crystal & space group & case & method & remark & result \\
\hline
Ba3ZnO4 & R-3c & - & AMSET (on r2SCAN's bands) & - & electron drift mobility in the photodiode 9.7 cm² V⁻¹ s⁻¹; mobility μ$_{p}$ of holes in the photodiode material 3.9 cm² V⁻¹ s⁻¹ \\
LiAl(CN$_{2}$)$_{2}$ & Pbcn & - & AMSET (on r2SCAN's bands) & - & electron drift mobility in the photodiode 27.9 cm² V⁻¹ s⁻¹; mobility μ$_{p}$ of holes in the photodiode material 6.8 cm² V⁻¹ s⁻¹ \\
high-temperature barium metasilicate & - & - & AMSET (on r2SCAN's bands) & - & electron drift mobility in the photodiode 14.9 cm² V⁻¹ s⁻¹; mobility μ$_{p}$ of holes in the photodiode material 0.4 cm² V⁻¹ s⁻¹ \\
KNa$_{2}$AgO$_{2}$ & Pnnm & wavelength: 248, thickness: 2000, diameter: 50, bias: 3, gap: HSE06, bands: semilocal & AMSET (on r2SCAN's bands) & - & electron drift mobility in the photodiode 6.5 cm² V⁻¹ s⁻¹; mobility μ$_{p}$ of holes in the photodiode material 0.4 cm² V⁻¹ s⁻¹ \\
pyrite-type tin dioxide & Pa-3 & - & AMSET (on r2SCAN's bands) & - & electron drift mobility in the photodiode 204.3 cm² V⁻¹ s⁻¹; mobility μ$_{p}$ of holes in the photodiode material 4.1 cm² V⁻¹ s⁻¹ \\
ScVTe$_{2}$O$_{8}$ & P2$_{1}$/c & - & AMSET (on r2SCAN's bands) & - & electron drift mobility in the photodiode 3.0 cm² V⁻¹ s⁻¹; mobility μ$_{p}$ of holes in the photodiode material 0.8 cm² V⁻¹ s⁻¹ \\
alpha-gallium telluride & - & - & AMSET (on HSE06's bands) & - & electron drift mobility in the photodiode 197.4 cm² V⁻¹ s⁻¹; mobility μ$_{p}$ of holes in the photodiode material 75.8 cm² V⁻¹ s⁻¹ \\
InAlSeS2 & Cc & wavelength: 193, thickness: 2000, diameter: 80, bias: 5, gap: HSE06, bands: semilocal, electron mobility: 200 & a device simulation on DFT inputs & with an input set by hand & electron drift mobility in the photodiode 200.0 cm² V⁻¹ s⁻¹ \\
barium tetragermanate & P321 & wavelength: 193, thickness: 2000, diameter: 50, bias: 3, gap: HSE06, bands: semilocal, shift: 0.98 & AMSET (on r2SCAN's bands) & with an input set by hand & electron drift mobility in the photodiode 33.4 cm² V⁻¹ s⁻¹; mobility μ$_{p}$ of holes in the photodiode material 1.0 cm² V⁻¹ s⁻¹ \\
GeSiO4 & P3121 & wavelength: 193, thickness: 2000, diameter: 80, bias: 5, gap: HSE06, bands: semilocal, hole mobility: 0.7, shift: -0.81 & AMSET (on r2SCAN's bands) & with an input set by hand & electron drift mobility in the photodiode 76.3 cm² V⁻¹ s⁻¹ \\
Ca4SbBr5 & Cmmm & wavelength: 355, thickness: 2000, diameter: 80, bias: 5, gap: HSE06, bands: semilocal & AMSET (on r2SCAN's bands) & - & electron drift mobility in the photodiode 14.2 cm² V⁻¹ s⁻¹; mobility μ$_{p}$ of holes in the photodiode material 10.5 cm² V⁻¹ s⁻¹ \\
BaZn$_{2}$O$_{3}$ & Immm & - & AMSET (on r2SCAN's bands) & - & electron drift mobility in the photodiode 79.5 cm² V⁻¹ s⁻¹; mobility μ$_{p}$ of holes in the photodiode material 12.5 cm² V⁻¹ s⁻¹ \\